Formula & Case & Method & Remark & Result \\
\hline
bare a-InGaZnO$_{4}$ & C atom (in CHO2; bonded to H and 2 O) of reacted HCOOH (split into CHO2 (on In and Zn) and H (on O)), 0.86 nm⁻² coverage & r2SCAN ΔSCF on r2SCAN+rVV10 geometries & not checked against measurements; one small patch, and a learned potential made the glass; other products may be lower; less sure, as electrons probably drifted into a level that the hole pulls down & C 1s binding energy shift vs. gaseous HCOOH (reference C bonded to H and 2 O) -1.04 eV; final-state (screening) part of the C 1s shift (relative to C bonded to H and 2 O in gaseous HCOOH) -2.17 eV \\
α-cristobalite SiO2(101) with 4.9 single silanols per nm² & surface O atom (bonded to H and Si, and to Hf of the adsorbate; level with the adsorbate-free surface's top heavy atom) beside the adsorbed product of the step O-HfI3* + NH3 → O-HfI2(NH2)* + HI (earlier: HfI4 binds at O-H and loses I as HI), coverage 0.61 per nm² & PBEsol ΔSCF on r2SCAN+rVV10 geometries & its lab check passed, but had no case like this; the product may have lower forms & O 1s binding energy (referenced to the vacuum level of the adsorbate-free surface, calibrated to one measured line) 539.30 eV; O 1s core-level shift with respect to the substrate line 1.36 eV \\